DFT results

* Zr2TiZn [P4/mmm]: HSE06 hybrid DFT (remark: without LO-TO splitting) ω$_{max}$(Γ) 220 cm⁻¹
* tetragonal Co$_{2}$Ge$_{2}$Lu [I4/mmm, #139], +3% uniaxial strain along [001], other dimensions held: SCAN calculated electronic band gap 0.0 eV
* tetragonal Cd$_{2}$MgS$_{3}$ [I$\bar{4}$m2, #119]: PET-OMAD-S (machine-learned potential) mean atomic volume 24 Å^3/atom
* Ni2In-type Co$_{2}$Ge: GGA-PBEsol electronic density of states near the Fermi level (within about 0.2 eV) 1.053 states/eV per atom
* cubic Ir$_{3}$Mn [Pm$\bar{3}$m, #221]: DFT-LDA frequency of the lowest Γ-point optical mode (negative values denote imaginary frequencies) 124.4 cm⁻¹
* monoclinic ordered Zr$_{0.5}$Ti$_{0.5}$V$_{5}$ [C2/m, #12]: HSE06 hybrid DFT formation energy per atom 0.1 eV per atom
* Zn2Ga2Sn2Sb5As [C2]: GAM mean atomic volume 33 Å^3/atom
* CsK3AuCl3 [Pm-3m]: HSE06 hybrid DFT calculated electronic band gap 4.3 eV
* orthorhombic Sc$_{2}$Zn [Cmcm, #63]: SOGGA calculated electronic band gap 0.0 eV
* orthorhombic GeO$_{4}$Zr [Cmmm, #65], -0.8% biaxial strain in the (010) plane: LMBJ calculated lowest direct bandgap 3.164 eV
* orthorhombic ordered Mg$_{0.25}$Zn$_{0.75}$S$_{0.25}$Se$_{0.75}$ [Pmm2, #25]: GGA-PBEsol static ε$_{r}$ 9
* rhombohedral ordered Sc$_{0.25}$In$_{0.5}$Al$_{0.25}$N [R$\bar{3}$m, #166], +1.2% biaxial strain in the (0001) plane: DD-PBE0 calculated electronic band gap 2.6 eV
* hexagonal BrHIY [P6$_{3}$mc, #186], -1% uniaxial strain along [0001]: rVV10 mean atomic volume 24 Å^3/atom
* AuCu5 [P-62m]: GGA-PBEsol electronic density of states near the Fermi level (within about 0.2 eV) 0.325 states/eV per atom, direction-averaged Drude plasma frequency 7.978 eV, ab-plane unscreened plasma frequency 7.983 eV, bare c-axis plasma frequency ω$_{p}$,c 7.970 eV, (ρλ)_avg over directions 7.642 10⁻¹⁶ Ω m², basal-plane resistivity scaling figure of merit (ρ$_{0λ}$) 7.433 10⁻¹⁶ Ω m²
* monoclinic ordered In$_{0.6}$Ga$_{0.2}$Al$_{0.2}$P [Cm, #8]: PET-OMat-S (machine-learned potential) (remark: without LO-TO splitting) ω$_{max}$(Γ) 411 cm⁻¹
* tetragonal Mg$_{2}$NiSc$_{2}$ [I4/mmm, #139]: OFR2 electronic density of states near the Fermi level (within about 0.2 eV) 0.523 states/eV per atom
* orthorhombic PdPtSn$_{6}$Sr$_{2}$ [Amm2, #38]: r2SCAN meta-GGA mean atomic volume 26 Å^3/atom
* rhombohedral Al$_{2}$LuO$_{6}$Y [R$\bar{3}$, #148]: r2SCAN meta-GGA (remark: without LO-TO splitting) ω$_{max}$(Γ) 691 cm⁻¹
* tetragonal As$_{2}$CoLaNi [I$\bar{4}$m2, #119]: rMS-RPBEl (remark: doubtful: it relaxed to a cell whose proportions differ from the given one's by over 8%) mean atomic volume 17 Å^3/atom
* orthorhombic Au$_{3}$Ba$_{2}$Si [Pmm2, #25]: GGA-PBEsol v$_{L}$ (polycrystal) 2.978 km/s, speed of sound (shear waves, polycrystal) 1.460 km/s, θ$_{D}$^el 163.4 K
* tetragonal Al$_{2}$CO [P$\bar{4}$m2, #115], +2% biaxial strain in the (001) plane: GGA-PBEsol (remark: without LO-TO splitting) ω$_{max}$(Γ) 784 cm⁻¹
* Fe2AlSi [P4/mmm], -1.2% biaxial strain in the (100) plane: r2SCAN meta-GGA (remark: without LO-TO splitting) ω$_{max}$(Γ) 406 cm⁻¹
* hexagonal InIr$_{5}$ [P$\bar{6}$2m, #189]: optB86b-vdW frequency of the lowest Γ-point optical mode (negative values denote imaginary frequencies) 98.09 cm⁻¹
* rhombohedral ordered Mg$_{0.4}$Zn$_{0.6}$S [R3m, #160], +2.25% shear strain between [1-100] and [11-20]: HSE06 hybrid DFT average nearest-neighbor distance 2.371 Å, minimum first-shell coordination distance d$_{min}$ of Mg 2.410 Å, first-shell Mg bond distance (max.) 2.455 Å
* YCuOTe [P4/nmm]: HISS conduction-band effective mass 0.96 m_e
* Cu2Y2Zn2As3P [Cm]: PET-OMAD-S (machine-learned potential) mean atomic volume 18 Å^3/atom
* monoclinic Br$_{2}$CoF$_{2}$K$_{2}$ [C2/m, #12]: HSE06 hybrid DFT unit-cell parameter a 12.76 Å, length of lattice vector b 4.026 Å, cell parameter along the c axis 7.451 Å, volumetric mass density 3.405 g/cm³, average nearest-neighbor distance 2.345 Å, lattice angle β of the conventional cell 121.4 deg
* tetragonal GeN$_{2}$Zn [I$\bar{4}$2d, #122]: GLLB-SC hole effective mass (harmonic mean over directions) 0.497 m_e
* orthorhombic ordered Mg$_{0.5}$Zn$_{0.5}$Hf$_{1.25}$Zr$_{0.75}$ [Imm2, #44]: DFT-LDA electronic density of states near the Fermi level (within about 0.4 eV) 0.870 states/eV per atom
* rhombohedral Bi$_{2}$O$_{8}$Sr$_{3}$ [R$\bar{3}$m, #166]: GGA-PBEsol (remark: without LO-TO splitting) ω$_{max}$(Γ) 716 cm⁻¹
* In2Al3As3P2 [R3m], +1% biaxial strain in the (0001) plane: r2SCAN meta-GGA mean atomic volume 24 Å^3/atom
* trigonal Ni$_{2}$Sn$_{3}$ [P$\bar{3}$m1, #164]: MACE-MPA-0 (machine-learned potential) formation energy per atom -0.1 eV per atom